r2SCAN run on Ca3LaGaSb4 in P21/c finished: formation energy = -1.1 eV/atom
r2SCAN run on Ag3VO4 in Pmn21 finished: formation energy = -1.2 eV/atom
r2SCAN run on W7Si3 in P4/nmm finished: formation energy = -0.1 eV/atom
r2SCAN run on LaIn3O6 in P21/m finished: density = 7.38 g/cm³, energy above competing phases = 61 meV/atom, cohesive energy = 5.08 eV/atom
r2SCAN+rVV10 run on CoRuWTe6 in P-1 finished: formation energy = -0.2 eV/atom
HSE06 run on LiCuTe in P63mc finished: calculated band gap = 1.9 eV
the learned potential PET-MAD, at its own relaxed structure and not DFT's run on Hf2Cu7 in C2/m finished: volume in a learned potential, at its own relaxed structure = 13.55 Å³ per atom, formation energy in a learned potential, at its own relaxed structures = -0.159 eV per atom, energy above rivals in a learned potential, at its own relaxed structures = 3 meV per atom
r2SCAN run on NaNi4O8 in C2/m finished: volume = 10 Å³/atom
r2SCAN run on ScVCoB6 in P2/m finished: bulk modulus = 223 GPa
r2SCAN+rVV10 run on AuTaWTe5 in C2/m finished: density = 9.07 g/cm³, energy above competing phases = 93 meV/atom, cohesive energy = 4.26 eV/atom, states at Fermi level = 0.32 per eV per atom
r2SCAN+U run on RhVOF4 in Cc finished: formation energy = -2.3 eV/atom
r2SCAN run on Zr2GeO2 in Cmcm finished: magnetic moment = 0.0 μB/atom
r2SCAN run on Sr4SnO5 in I4/mmm finished: formation energy = -2.4 eV/atom
r2SCAN+rVV10 run on In2Sn2O5 in P21/c finished: volume = 15 Å³/atom
r2SCAN+rVV10 run on RuIrTaSe6 in Pmn21 (remark: the magnetic order is undecided) finished: largest atomic moment = 0.21 μB, magnetisation = 0.02 T, size of the spin polarisation at Fermi level = 11 %, lead of parallel spins over the best other order = 0.0 meV per magnetic atom
r2SCAN+rVV10 run on RhAs4 in R-3m finished: density = 7.13 g/cm³, energy above competing phases = 310 meV/atom, cohesive energy = 3.70 eV/atom, states at Fermi level = 0.43 per eV per atom